formula; space group; method; result
CaMg3Cd2Bi4; P2/m; r²SCAN+rVV10; calculated band gap Eg 0.00 eV
BaTiP2; R-3m; r²SCAN; "crystal density 4.50 g/cm^3; formation energy with respect to competing phases 186 meV per atom; cohesive energy 4.47 eV per atom; D(EF) 0.21 per eV per atom"
hexagonal vanadium telluride VTe; P6₃/mmc, #194; r²SCAN+rVV10; "G 43 GPa; Young's modulus of elasticity 106 GPa"
tetragonal potassium nickel nitride KNiN; P4₂/mmc, #131; the learned potential PET-OMATPES, at its own relaxed structure and not DFT's; "equilibrium volume predicted by a machine-learned interatomic potential 17.95 A^3/atom; MLIP formation energy (MLIP-relaxed structures) 0.004 eV per atom; MLIP energy above competing phases (MLIP-relaxed structures) 154 meV per atom"
trigonal magnesium iron nickel antimonide MgFe₂Ni₃Sb₃; P3m1, #156; r²SCAN; "crystal density 7.33 g/cm^3; formation energy with respect to competing phases 62 meV per atom; cohesive energy 3.82 eV per atom; D(EF) 0.27 per eV per atom"
rhombohedral Al₂GeInO₆; R3̄, #148; r²SCAN+U; crystal density 4.85 g/cm^3
monoclinic rubidium samarium gallium hydride RbSmGaH₇; P2₁/c, #14; r²SCAN; "crystal density 3.71 g/cm^3; formation energy with respect to competing phases 51 meV per atom"
cubic vanadium silicide V₄Si; P2₁3, #198; r²SCAN; "crystal density 5.81 g/cm^3; formation energy with respect to competing phases 170 meV per atom; cohesive energy 4.92 eV per atom; D(EF) 0.73 per eV per atom"